First-principles data

* reaction of Nb(NH$_2$)$_3$F$_2$ with NH$_3$ to form Nb(NH$_2$)$_4$F and HF in the gas phase: collision-limit rate theory on PBE0-D3(BJ)//ωB97X-D3(BJ) (remark: the same calculation in ωB97M-V missed its lab check on rates; no saddle was found, and the real rate may be far lower) upper-bound log₁₀[k$_∞$(100 °C)/(cm³ molec⁻¹ s⁻¹)] -23.1, upper-bound log₁₀[k$_∞$(200 °C)/(cm³ molec⁻¹ s⁻¹)] -20.2, upper-bound log₁₀[k$_∞$(300 °C)/(cm³ molec⁻¹ s⁻¹)] -18.3, upper-bound log₁₀[k$_∞$(400 °C)/(cm³ molec⁻¹ s⁻¹)] -16.9
* monoclinic HfO$_2$, silicon replacing hafnium adjacent to niobium replacing hafnium (SiHf–NbHf), net magnetization 2 μB (q = -1), 1 μB (q = -2), metastable geometry for q = -2: DD-r2SCAN + one-dimensional multiphonon theory with HSE06 coupling (remark: from an extrapolated curve; such values missed their lab check badly, and real capture can be far faster) direct MPE electron capture cross section at 300 K (initial charge -1) 2.9e-16 cm²
* Si$_3$N$_4$(0001) (β phase, NH$_2$: 6.0 nm⁻², NH: 6.0 nm⁻²), N atom (in C4H12N2Sb; bonded to 2 C and Sb; one of 2 alike) of the adsorbed product of the step N-H* + Sb(NMe2)3 → N-Sb(NMe2)2* + HNMe2, θ = 0.67 nm⁻²: r2SCAN ΔSCF on r2SCAN+rVV10 geometries (remark: not checked against measurements; the product may have lower forms) initial-state part of the N 1s shift (relative to N bonded to 2 C and Sb in gaseous Sb(NMe2)3) -0.30 eV
* Mg_6 on Si(100)-(2×1) fully terminated by H at one H per dimer atom, best structure from the search, no reaction with the substrate: rev-vdW-DF2 (remark: the same calculation in r2SCAN+rVV10 missed its lab check; a larger cell may hold a lower, longer shape; rests on an intact structure that is metastable against reacting with the surface) E$_f$/atom, referenced to the bulk metal 0.89 eV, cohesive energy per atom of the adsorbed cluster, including its bonding to the surface, vs. free atoms (positive = bound) 0.48 eV
* scission of SiH$_3$CH$_3$* into CH$_3$* and SiH$_3$* on Si-terminated WSi$_2$ (112) in its tetragonal form, precovered with 4.0 N(CH$_3$)$_2$ per nm², surface cell area 1.24 nm²: r2SCAN+rVV10//rev-vdW-DF2 (remark: the same calculation in rev-vdW-DF2 missed its lab check on clean surfaces' barriers; the barrier may be too low, as DFT didn't follow the whole path) activation barrier relative to the adsorbed reactant 1.82 eV, reverse activation barrier from the separately adsorbed products 2.39 eV, E$_{TS}$ − E(gas-phase reactant) 1.51 eV
* alpha-quartz SiO$_2$, osmium replacing silicon (OsSi), charge -1, spin 3/2, about C2 symmetry, nucleus: Si with 4 O at 1.60 to 1.62 Å, 3.03 Å from the atom with the most spin, mean of 2 alike: DD-PBE0 on HSE06 geometries atomic spin population (Voronoi partitioning) 0.005 electrons
* amorphous phase of Si$_4$O$_5$N$_2$, reaction Si-N + HBr → Si-Br + H-N of one molecule with one Si-N bond, at one 1.75 Å Si–N bond selected for a low-energy product, attacked Si coordinated by 2 O and 2 N, leaving N by 3 Si at 88° and 137° to that bond: rev-vdW-DF2 on r2SCAN+rVV10 geometries (remark: the same calculation in r2SCAN+rVV10 missed its lab check on reaction energies; a learned potential made the glass) reaction energy ΔE referenced to the isolated molecule and the bare glass, negative if favorable -1.46 eV
* gas-phase dissociative electron attachment e⁻ + V(NtBu)I3 → VI3 + NtBu⁻: PBE0-D3(BJ)//ωB97X-D3(BJ) (remark: not checked against measurements; the double hybrid and the other functionals disagree) 0 K thermochemical threshold energy 3.60 eV
* unpassivated Cu$_2$O(111) surface, reaction CuCl(NH3)* + NH3(g) → CuCl(NH3)2* at a top Cu atom (originally bonded to 1 O), 1.24 nm² surface cell: HSE06-D3(BJ)//r2SCAN+rVV10 (remark: not checked against measurements; a state may be metastable; another spin state is close in energy; its electronic state is in doubt) reaction energy of ligand uptake -1.03 eV
* amorphous Ga-Zn-O with Ga:Zn = 2:1, O atom (bonded to 2 Ga and 1 Zn at 1.85 to 1.91 Å), non-defective cell, melt-quench realization 6: r2SCAN with semicore states (remark: such values missed their lab check; a learned potential made the glass) ¹⁷O quadrupolar coupling constant C_Q 5.45 MHz
* amorphous W$_{64}$B$_{20}$N$_{16}$ with one W atom replaced by Li, avg. over sites: DFT (r2SCAN) (remark: not checked against measurements; a learned potential made the glass) substitution energy with bulk Li and bulk W as reference states 0.40 eV
* amorphous In-Ga oxide (In:Ga = 3:1), O atom (bonded to 4 In; 3.02 Å from the defect) at an O vacancy (charge +2; the missing O was bonded to 4 In; nearest metals In at 2.1 Å, In at 2.2 Å, In at 2.4 Å, In at 2.6 Å and In at 3.5 Å): DFT (r2SCAN) (remark: not checked against measurements; a learned potential made the glass; the structure isn't a minimum in HSE06; without the cell's charged background, about 0.2 eV higher per unit of positive charge; with the core hole its sign may differ) O 1s XPS binding energy shift (initial-state approximation) referenced to the mean of all O sites in the defect-free film 0.36 eV, defect-induced initial-state shift in the O 1s binding energy of the same atom -0.07 eV
* Ru(Me-amd)2(CO)2 adsorbed on Ru/Si-terminated CsCl-type RuSi(110), Me-amd: N,N'-dimethylacetamidinate: optB88-vdW//rev-vdW-DF2 (remark: the same calculation in rev-vdW-DF2 missed its lab check) E$_{ad}$ (negative = bound) -1.38 eV
* In-Ga-Zn oxide (amorphous, 1:1:2 metal atomic ratio), O atom (neighbours Zn at 1.95 Å (which has 4 O), Zn at 2.00 Å (4 O), Zn at 2.04 Å (4 O), Zn at 2.07 Å (4 O)), pristine structure from quench run 6, 1 eV line broadening, absolute energy scale set by the measured peak of ZnO: r2SCAN with half a core hole (remark: not checked against measurements; a learned potential made the glass) O K-edge XANES peak height (absolute cross section, peak 1 of 2) 1.18 Mb, O K-edge XANES peak height (absolute cross section, 2nd of 2 peaks) 1.08 Mb
* short-circuited Pd/PbZr$_{0.5}$Ti$_{0.5}$O$_3$/Pd heterostructure (tetragonal P4mm film, all layers (001)-oriented), 17 cation planes, (Zr,Ti)O$_2$-terminated ordered alloy, face-centred cubic Pd strained to fit the film, abrupt monodomain: PBEsol with a finer k-mesh on r2SCAN+rVV10 geometries (remark: the same calculation in r2SCAN+rVV10 missed its lab check; sensitive to spin; includes any change in the interface's bonding) switching-induced shift of the electron injection barrier (P away from minus toward the electrode) 1.12 eV
* h-BN [P63/mmc], O on N's site next to Si on B's site, at the measured lattice, charge -1, spin 1/2, about C1 symmetry: r2SCAN on HSE06 geometries (remark: this charge is never the stable one) total spin population on the B atoms 0.30 electrons, total spin population on the N atoms 0.14 electrons, total spin population on the O atoms 0.08 electrons, total spin population on the Si atoms 0.48 electrons
* amorphous InGaZnO4 with 6.9 OH per nm², band of the bend of OH bonded to two Zn (the higher in wavenumber of 2 such; one mode per cell) at the reacting site after the step O-H* + SiH3(NiPr2) → O-SiH3* + HNiPr2, 1.2 nm² cell: DFT-PBEsol (remark: not checked against measurements; one small patch, and a learned potential made the glass; the product may have lower forms; rough, from few k-points) IR intensity per cell summed over both in-plane directions 210 km/mol
* F-covered Ge(110) with one adatom bound to each topmost Ge, etch step (*Ge)GeF3 + *Ge-F → *Ge + *Ge + GeF4(g) (GeF4 leaving, with a neighbour's F; once the site has reacted with 2 F2), 1.36 nm² surface cell: HSE06-D3(BJ)//r2SCAN+rVV10 with a ωB97M-V cluster correction (remark: r2SCAN+rVV10 missed its lab check on barriers) forward barrier height ΔE‡ 1.11 eV
* amorphous In-Zn-O with In:Zn = 1:5, O atom (bonded to 4 Zn at 1.91 to 2.26 Å), non-defective cell, melt-quench realization 5: LAK on r2SCAN geometries (remark: such values missed their lab check; a learned potential made the glass) ¹⁷O quadrupolar coupling constant C_Q -2.01 MHz
* cubic Rh [Fm$\bar{3}$m], W randomly substituted for Rh, 2.9 for every 100 atomic sites of the perfect crystal: DFT-PBEsol d$_{min}$(W–W) 2.84 angstrom, closest W···Rh contact 2.57 angstrom, d$_{min}$(Rh–Rh) 2.63 angstrom
* gaseous CHBrI, name: bromoiodomethyl radical: G0W0@ωB97X-D3(BJ)//ωB97X-D3(BJ) (remark: not checked against measurements) electron binding energy of occupied level 1, numbered downward from the highest with degenerate levels taken together 8.3 eV, electron binding energy of occupied level 2, numbered downward from the highest with degenerate levels taken together 10.2 eV, electron binding energy of occupied level 3, numbered downward from the highest with degenerate levels taken together 10.8 eV, electron binding energy of occupied level 4, numbered downward from the highest with degenerate levels taken together 11.0 eV, electron binding energy of occupied level 5, numbered downward from the highest with degenerate levels taken together 11.9 eV, electron binding energy of occupied level 6, numbered downward from the highest with degenerate levels taken together 13.0 eV
* cubic Y$_2$O$_3$, nitrogen replacing oxygen adjacent to aluminum replacing yttrium (NO–AlY), charge +2, spin 1/2, on the Y site with 6 O at a mean 2.28 Å, about C1 symmetry, nucleus: Y with 6 O at 2.19 to 2.54 Å, 3.47 Å from the atom with the most spin: DD-PBE0 on HSE06 geometries (remark: the isotropic part lacks core polarization) isotropic hyperfine constant a of yttrium-89 -4.51 MHz, ⁸⁹Y uniaxial hyperfine constant (A∥ − a$_{iso}$)/2 -0.73 MHz
* Si vacancy on Si/Ti-terminated C54 TiSi2(100), bulk-truncated slab, axes labelled by length, a shortest, c longest: RPBE (remark: the same calculation in r2SCAN missed its lab check on pure metals' adatoms; its lowest form is Si vacancy plus Si on Ti's site plus Ti on Si's site; a lower path may exist; may depend on the cell's size; this ideal face wouldn't be stable in equilibrium) activation energy for migration across [0$\bar{1}$1] 1.37 eV, saddle-point energy E$_{sp}$ for jumps transverse to [0$\bar{1}$1], measured from the unreconstructed defect 0.97 eV
* cubic TaN [Fm$\bar{3}$m], substrate-free layer, 2.2 nm thick, parallel to the (100) plane, 10-layer slab at 300 K, current in the [011] direction: PBEsol on rescaled r2SCAN geometries (remark: not checked against measurements) ballistic Landauer conductance per unit width at μ − E$_F$ = -0.2 eV 32.8 G₀/nm, ballistic Landauer conductance per unit width at μ − E$_F$ = -0.1 eV 32.9 G₀/nm, ballistic Landauer conductance per unit width at μ − E$_F$ = +0.1 eV 32.1 G₀/nm, ballistic Landauer conductance per unit width at μ − E$_F$ = +0.2 eV 31.3 G₀/nm